Calculated properties

Task: estimate the rVV10 result for C15 SrIr<sub>2</sub>.
Answer: DOS within ~0.2 eV of E<sub>F</sub> 1.002 states/eV per atom